DFT results

formula  space group  functional  result
triclinic Au₅BiS₄  P1̄, #2  DFT-r2SCAN  hole mass (at 10° from a) 0.48 m_e; hole mass (at 9° from [1−11]) 0.65 m_e; hole mass (along [011]) 1.8 m_e
monoclinic Pu₂TlF₈  C2/m, #12  DFT-r2SCAN  magnetic moment 0.8 μB/atom
KSrPrBr6  P-31c  r²SCAN+rVV10  electron mass (in the ab plane) 3.0 m_e; electron mass (along c) 11 m_e
CaTaO2N  Pmc21  DFT-r2SCAN  electrons per atom (filled shells, Ta 5d) 2.5; band centre from the valence band top (filled shells, Ta 5d) -4.13 eV; electrons per atom (filled shells, O 2p) 5.1; band centre from the valence band top (filled shells, O 2p) -3.56 eV; electrons per atom (filled shells, N 2p) 4.3; band centre from the valence band top (filled shells, N 2p) -2.18 eV
rhombohedral InAg₃F₆  R3̄c, #167  DFT-r2SCAN  mean Bader basin volume (Ag) 20.9 Å³; mean Bader basin volume (In) 11.1 Å³; mean Bader basin volume (F) 13.9 Å³
Gd4CoCd  F-43m  DFT-r2SCAN  shear modulus 23.9 GPa; Young's modulus 61.8 GPa; Poisson ratio 0.29; density 8.43 g/cm³; hydrostatic bulk modulus 49.9 GPa; universal anisotropy index 0.02
monoclinic AgFeSc₃  P2₁/m, #11  DFT-r2SCAN  resistivity times mean free path along worst axis 45.4 ×10⁻¹⁶ Ω m²; spin polarisation of current 26 %
Tl2TbErSe4  P2/m  r²SCAN+rVV10  formation energy -1.6 eV/atom
monoclinic HoSmNCl₃  C2/m, #12  r²SCAN+rVV10  electron mass (along b) 1.1 m_e; electron mass (at 11° from a) 1.4 m_e; electron mass (at 11° from the normal to the ab plane) 4.2 m_e
orthorhombic Cu₂NiCa₃  Pnma, #62  DFT-r2SCAN  field gradient Vzz (Ni) 1.78 ×10²¹ V/m²; field gradient's asymmetry (Ni) 0.20; quadrupole coupling size (Ni) 6.96 MHz; highest NQR line (Ni) 3.50 MHz
Li2PbTa2O7  I4/mmm  DFT-r2SCAN  formation energy -2.6 eV/atom
trigonal NpRbCsBr₆  P3̄1c, #163  DFT-HSE06  calculated band gap 3.0 eV
triclinic V₆Fe₄Mg₃O₂₄  P1̄, #2  DFT-HSE06  calculated least direct gap 3.71 eV
C20H32MnN6O12  P-1  r²SCAN+rVV10  mean Bader basin volume (N) 12.8 Å³; mean Bader basin volume (H) 5.3 Å³; mean Bader basin volume (Mn) 10.6 Å³; mean Bader basin volume (C) 7.6 Å³; mean Bader basin volume (O) 17.0 Å³
La3RhAg2  Cmmm  DFT-r2SCAN  interband ε2 (0.5 eV) 68; interband ε2 (0.75 eV) 37; interband ε2 (1 eV) 23; interband ε2 (1.25 eV) 16; interband ε2 (1.5 eV) 14; interband ε2 (2 eV) 16
monoclinic Zn₃Ir₂Ca₄  C2/m, #12  DFT-r2SCAN  unscreened plasma energy of free electrons 3.28 eV; least unscreened plasma energy over polarisations 2.58 eV; lowest plasmon 8.40 eV; plasmonic quality −ε1/ε2 at 633 nm 0.28; sunlight absorbed by an opaque piece 43 %; daylight through a 10 nm film 40 %